{"formula": "free-standing HfO2 slab (parent phase: tetragonal P42/nmc, orientation: (100), cation layers: 8)", "case": "hkl for a 3.6 × 3.6 × 5.2 Å cell, ε_biax = -3%, bare", "xc": "r2SCAN+rVV10", "remark": "not checked against measurements", "in-plane stress along the 5.00 Å cell edge in the bulk crystal at the same strain (tensile positive) [GPa]": -13.10, "σ22 for bulk material strained to match the film (axis 2 in-plane and perpendicular to the 5.00 Å cell edge, tension positive) [GPa]": -9.96, "in-plane shear stress along the 5.00 Å cell axis (absolute value, bulk reference at the same strain) [GPa]": 0.05}